Calculated properties

| formula | case | functional | remark | result |
|---|---|---|---|---|
| LaScO₃ perovskite | P21/m phase, (001) film, biaxial strain of +1% | r²SCAN+rVV10 | not checked against measurements | average distance from La to its bonded neighbors 2.523 angstrom; min. La bond length 2.383 angstrom; effective number of neighbours coordinating lanthanum 6.5; largest lanthanum shift from the ideal position 0.26 angstrom; average distance from Sc to its bonded neighbors 2.108 angstrom; min. Sc bond length 2.081 angstrom |
| LaAlO₃ perovskite | C2/c phase, (111) film, biaxial strain of 0% | r²SCAN+rVV10 | not checked against measurements; its symmetry isn't settled | average distance from La to its bonded neighbors 2.650 angstrom; min. La bond length 2.500 angstrom; effective number of neighbours coordinating lanthanum 11.4; largest lanthanum shift from the ideal position 0.00 angstrom; average distance from Al to its bonded neighbors 1.897 angstrom; min. Al bond length 1.896 angstrom |